Calculated properties

compound	symmetry	system	theory	result	experiment
PbSi3C2Ge2	Cmm2	-	PBE	formation energy per atom 0.45 eV per atom	-
VTaLi2O6	R3, no. 146	+2% axial strain in the [0001] direction	optB88-vdW	calculated VBM–CBM gap 2.40 eV	-
Sn2Fe3Ti3	P-6m2, no. 187	in the Mn3Fe3Sn2 lattice	vdW-DF-C09	average DOS within approximately ±0.2 eV of the Fermi level 1.168 states/eV per atom; near-E_F spin polarization -8.27 %; largest single-site spin moment (m_max) 1.263 μB	-
TeS2	P43212	-	PET-MAD-S 1.6 (machine-learned potential)	V/N 27.1 Å³/atom	-
ScBN2	P4/mmm, no. 123	-	PET-MAD-S 1.6 (machine-learned potential)	min. optical phonon freq. at Γ (imag. as negative) -723.5 cm⁻¹	-
scheelite-type KO4I	-	-	PBEsol	density 3.669 g/cm³; a-axis length 5.773 angstrom; length of lattice vector c 12.49 angstrom	density 3.618 g/cm³ (tetragonal, H0_4), a = 5.734, c = 12.655 Å (tetragonal)
Al4Ni3	C2/m, no. 12	-1% axial strain in the [010] direction	PBEsol	maximum first-shell Ni–neighbour separation r_max 2.483 angstrom; average Poisson strain 0.357 %	-
ordered ZrGe0.5Si0.5O4	I-4, no. 82	-	HSE06@PBE	calculated direct gap E_g,dir 6.363 eV	-